SiH2(NHtBu)2 adsorbed on W(110), with half a layer of O in threefold hollows (2×1), coverage 0.59 × 10¹⁴ cm⁻², molecular state by r2SCAN+rVV10 (remark: at best metastable, as a reacted form is lower in r2SCAN+rVV10) → d$_{min}$(H_ads-W_surf) 1.91 Å, N-H(ads)···O hydrogen bond length (shortest, H···O) 2.03 Å, largest adsorption-induced change in Si-H bond length 0.114 Å, largest adsorption-induced change in C-N bond length 0.026 Å, largest adsorption-induced change in Si-N bond length -0.022 Å